DFT results

- gaseous Pt(MeCp)Me, name: methyl(methylcyclopentadienyl)platinum: ωB97X-D3(BJ) (remark: a ground state's spin is unsure) zero point energy (ZPE) 4.014 eV
- Ru(0001), with a full layer of H in fcc hollows, C atom (in C11H24N3Zr, which has no bond to the surface; bonded to 3 H and N; C-N 1.44 Å) of reacted ZrCp(NMe2)3 (turned into C11H24N3Zr (with H from the slab, with no bond to the surface)), coverage 0.99 per nm²: PBEsol ΔSCF on r²SCAN+rVV10 geometries (remark: not checked against measurements; other products may be lower; the hole is probably overscreened in this small cell; a charge-transfer final state, so the main line may lie higher) C 1s binding energy shift relative to C bonded to 3 H and N in gas-phase CpZr(NMe2)3, with the work function of the adsorbate-free surface added 0.52 eV
- C [Fd-3m], Co on C's site, in its lowest form at each charge: r²SCAN (1+/0) thermodynamic transition level above the valence band edge 1.59 eV, rate of change with pressure of E_T − E_V for the (+1/0) level 3 meV/GPa, d[E_C − ε(+1/0)]/dP 2 meV/GPa
- ion-pair production in the gas phase (e + FeF2(CO)2 → CO⁺ + FeF2(CO)⁻ + e): B2GP-PLYP-D3(BJ)//ωB97X-D3(BJ) (remark: not checked against measurements) thermodynamic energy threshold E_thr at 0 K 13.20 eV
- electron-induced heterolytic cleavage P(O)H → PO⁺ + H⁻ in the gas phase: CCSD(T)//ωB97X-D3(BJ) (remark: not checked against measurements) thermodynamic energy threshold E_thr at 0 K 10.43 eV
- gaseous AlMe(O2CH), name: (formato)(methyl)aluminium: ωB97X-D3(BJ) Hirshfeld charge q(Al) 0.39 e, Hirshfeld fragment charge of the CH3 ligand -0.18 e, Hirshfeld charge on the formato ligand -0.20 e, net Hirshfeld spin population at the Al site 0.80, Hirshfeld-partitioned spin population of the methyl fragment 0.11, Hirshfeld spin population on the formato ligand 0.09
- C2H2 on N-terminated ε-TaN(10-11): r²SCAN+rVV10//rev-vdW-DF2 (remark: the same calculation in rev-vdW-DF2 missed its lab check) adsorption energy E_ads (negative = bound) -3.97 eV, energy of formation from CH4(g) and H2(g) 0.94 eV
- polar o-phase of Hf0.5Zr0.5O2 (Pca2_1) with Sn substituting 6.25% of the cations and 3.12% of the O sites left vacant without charge compensation, zero stress, single Hf15Zr15Sn2O62 SQS cell, homogeneous polarization switching with polar and spacer layers interchanged: GGA-PBEsol (remark: not checked against measurements) ferroelectric switching barrier 64.1 meV per formula unit, end-point energy difference of the switching path (final minus initial) at fixed dopant arrangement 42.0 meV per formula unit, P_s = ΔP/2 along the c axis 49.2 μC/cm2
- tetragonal ZrO2:Ge (P42/nmc, Ge at 6.25% of cations), film constrained in plane to the (001) net of the polar phase, biaxially strained by 0%, own lowest-energy orientation, alloy modeled by one Zr30Ge2O64 SQS: r²SCAN+rVV10 (remark: not checked against measurements) mean electronic dielectric constant 4.99
- Al-Ti compound Al2Ti [Cmmm], 0.2 at.% Al excess, a < b: r²SCAN + dilute-defect thermodynamics (remark: this method missed its lab check on diffusion in compounds; a lower path may exist; uses lower magnetic states in which it wasn't relaxed) effective activation energy for divacancy-mediated diffusion along the b axis at 300 °C (formation + migration) 4.25 eV, Q_eff for Ti interstitial-mediated diffusion, ∥ b, 300 °C (E_f + E_m) 7.36 eV
- fluorinated monoclinic HfO2(-111), with 18.3 F per nm², one impact of a neutral 35 eV Ar atom, incident along the normal, aimed at a point 0.1 Å from the middle of the widest gap between the top atoms, on a line that passes 1.73 Å from F 1.0 Å above the top and 1.85 Å from F 0.3 Å above the top, slab at 0 K, depths below the host's highest atom, negative above it: r²SCAN molecular dynamics (remark: one trajectory, not a mean) ΔPE at 32.2 fs 10.92 eV, ΔPE at 40.4 fs 9.70 eV, ΔPE at 49.1 fs 9.11 eV, ΔPE at 58 fs 12.42 eV, ΔPE at 67 fs 14.11 eV, ΔPE at 75.9 fs 13.76 eV
- SiOCH model surface of methylated a-SiO2 (2.8 Si-CH3/nm², 1.4 OH/nm²), reaction O-H* + AlH3(NMe3) → O-AlH2(NMe3)* + H2 (AlH3(NMe3) = trihydrido(trimethylamine)aluminium), A = 1.45 nm², P = 10 Pa: transition-state theory on r²SCAN+rVV10 (remark: this method missed its lab check on sticking probabilities; one patch of a glass that a learned potential made; the slab may have a lower form) Arrhenius activation energy of the reaction from the adsorbed state at 250 °C 0.38 eV, log10(ν / s⁻¹) of the reaction out of the adsorbed state at 250 °C 11.7, base-10 logarithm of the unimolecular rate constant from the adsorbed state in s⁻¹ at 250 °C 8.0, log10(k_rev/s⁻¹) at 250 °C -6.1, log10 of the reactive sticking probability at 250 °C -2.1
- alpha-Al2O3 [R-3c], C on O's site, charge +2, C1 symmetry: r²SCAN mean separation of the defect's carbon atom from 2 neighbouring oxygen atoms 1.570 Å, total spin moment m_spin 0 Bohr magnetons
- amorphous In-Ga-Zn oxide (In:Ga:Zn = 2:1:1), O atom (neighbours Ga at 1.86 Å (which has 4 O), Ga at 1.93 Å (5 O), In at 2.20 Å (4 O); 3.37 Å from the defect) at an O vacancy (charge +1; the missing O was bonded to 2 In and 1 Ga; nearest metals In at 2.0 Å, In at 2.1 Å, Ga at 2.8 Å, Zn at 3.7 Å and Ga at 3.8 Å): LAK on r²SCAN geometries (remark: not checked against measurements; a learned potential made the glass; this form is never the stable one in HSE06) contact hyperfine parameter for O-17 -42.7 MHz, ¹⁷O HFC tensor principal value of least magnitude -33.2 MHz, intermediate-magnitude principal component of the oxygen-17 hyperfine interaction -33.5 MHz, oxygen-17 principal hyperfine parameter A of largest magnitude -61.3 MHz
- parallel vdW bilayer with the lower MoS2 layer on AbA sites and the upper WS2 layer on CaC sites, letters run bottom to top, capital letters denote anions, lattice-matched by strain, E_ext = D/ε_0 out of plane, positive upward, no ionic relaxation in the field: HSE06 on r²SCAN+rVV10 geometries (remark: not checked against measurements) out-of-plane electronic sheet polarizability divided by ε_0 (slope of the potential step as a function of field) 10.10 Å
- a free-standing (100) film of 6 cation layers cut from polar orthorhombic (Pca21) Hf0.5Zr0.5O2, polar axis c, Hf and Zr in alternate planes, with 1 × (O replaced by 2 Cl) on each face per 26 Å² cell: HSE06 on r²SCAN+rVV10 geometries (remark: not checked against measurements) surface energy per unit area (mean of both faces, relative to the crystal and free HCl and H2O at 0 K) 1.03 J m-2, E_rel w.r.t. bulk monoclinic P21/c, HCl(g) and H2O(g) at 0 K 340.5 meV per cation, polymorph energy of the bulk from which the slab was cut, measured from the monoclinic (P21/c) bulk 66.5 meV per cation, E(products) − E(reactants) per O replaced by 2 Cl when the clean slab reacts with HCl and liberates H2O -0.662 eV, vacuum level on the side the polarization points toward minus that on the opposite side -0.33 eV, IP − IP_bare (each from the bulk valence band edge and averaged over both faces) 1.32 eV